Q: What does PET-OMAD-S (machine-learned potential) give for GaZnPt2Sr (I-4m2, tetragonal)?
A: The formation energy per atom is -0.72 eV/atom.

Task: estimate the DFT-PBEsol result for MnSe2 (P63/mmc, hexagonal) (on the lattice of VSe2).
Answer: magnetic moment per atom 0.84 μ_B/atom
As measured, MnSe2 (P-3m1) has a saturation moment per atom of 1.3 μB (monolayer, film, approximate, MBE-grown on GaSe-seeded GaAs).

Q: What does DFT-PBEsol give for Ti2Ge (I4/mcm, tetragonal)?
A: The formation energy per atom is -0.63 eV/atom.

Q: What does DFT-PBEsol give for InGaSb2 (P3m1)?
A: The formation energy per atom is -0.07 eV/atom.